With DFT-HSE06, we obtain for Ba2ZnSe3 (101) in Pnma, No. 62 (outermost layer a half-occupied layer of Zn, subsurface 2 Se, from the bulk band edges) a valence band maximum below the vacuum level of 5.57 eV.

Calculations on Ho2Al (001) in Pnma, No. 62 (outermost layer Ho, subsurface Al) with DFT-r2SCAN yield a workfunction of 3.40 eV.